Computed values

compound & symmetry & functional & calculated photon energy of the first bright exciton (counted from G0W0's gap) [eV] \\
\hline
HgAsO3 & P-31m & the Bethe-Salpeter equation (on r2SCAN's bands, from G0W0's gap) & 3.42 \\